Calculated properties

| Formula | Symmetry | Case | Functional | Result | experimental value |
|---|---|---|---|---|---|
| Be1 Co1 P4 Si2 | I-4, #82 | - | r2SCAN meta-GGA | density 2.96 g/cm³; cohesive energy 4.24 eV/atom | - |
| Co1 S16 Se15 Y16 | P1, #1 | - | r2SCAN meta-GGA | density 4.58 g/cm³; energy above competing phases 26 meV/atom; cohesive energy 5.19 eV/atom; states at Fermi level 0.01 per eV per atom | - |
| cobalt zirconium chloride CoZr₆Cl₁₅ | Im-3m, #229 | - | r2SCAN+rVV10 | density 3.59 g/cm³; energy above competing phases -65 meV/atom; cohesive energy 4.81 eV/atom | - |
| CaSn2F6 | P-1 | - | r2SCAN+rVV10 | density 4.52 g/cm³; energy above competing phases -4 meV/atom; cohesive energy 4.67 eV/atom | - |
| silver telluride AgTe₅ | Cmcm, #63 | - | r2SCAN+rVV10 | density 7.03 g/cm³; energy above competing phases 22 meV/atom; cohesive energy 2.61 eV/atom; states at Fermi level 0.53 per eV per atom | - |
| intermetallic LiPdBi | F-43m, #216 | - | r2SCAN meta-GGA | density 8.45 g/cm³; energy above competing phases 49 meV/atom; cohesive energy 3.07 eV/atom; states at Fermi level 0.46 per eV per atom | - |
| 1T-PtTe₂ | - | - | r2SCAN meta-GGA | density 9.56 g/cm³; energy above competing phases -79 meV/atom; cohesive energy 3.84 eV/atom; states at Fermi level 0.38 per eV per atom | density = 10.16 g/cm³ (moncheite) |
| intermetallic Ba₁₁Bi₁₀ | Immm, #71 | - | r2SCAN+rVV10 | density 6.92 g/cm³; energy above competing phases -3 meV/atom; cohesive energy 3.52 eV/atom; states at Fermi level 0.11 per eV per atom | - |
| Ba1 Cd1 Ge1 Te4 | Ama2, #40 | - | r2SCAN meta-GGA | density 5.25 g/cm³; energy above competing phases 7 meV/atom; cohesive energy 3.11 eV/atom | - |
| Sc3Cu3Sb4 | I-43d | - | r2SCAN meta-GGA | density 6.75 g/cm³; energy above competing phases 50 meV/atom; cohesive energy 4.02 eV/atom | - |
| CuAl2-type AgIn₂ | - | - | r2SCAN meta-GGA | density 8.35 g/cm³; energy above competing phases 23 meV/atom; cohesive energy 2.59 eV/atom; states at Fermi level 0.39 per eV per atom | - |
| intermetallic BaMgNi₂ | Pmma, #51 | - | r2SCAN meta-GGA | density 5.26 g/cm³; energy above competing phases 168 meV/atom; cohesive energy 3.22 eV/atom; states at Fermi level 0.66 per eV per atom | - |
| β-Ti3Au | Pm-3n | no spin | r2SCAN meta-GGA | density 8.61 g/cm³; cohesive energy 4.75 eV/atom; states at Fermi level 0.859 per eV per atom | - |
| CaCd7Zn8Se8S8 | P1 | - | r2SCAN meta-GGA | density 4.80 g/cm³; energy above competing phases 117 meV/atom; cohesive energy 2.88 eV/atom | - |
| iron aluminum germanide Fe₄AlGe | P3m1, #156 | - | r2SCAN+rVV10 | density 7.39 g/cm³; energy above competing phases 95 meV/atom; cohesive energy 4.64 eV/atom; states at Fermi level 0.85 per eV per atom | - |
| Ca3 Ge1 O9 Si2 | P-1, #2 | - | r2SCAN meta-GGA | density 3.19 g/cm³; energy above competing phases 10 meV/atom; cohesive energy 6.02 eV/atom | - |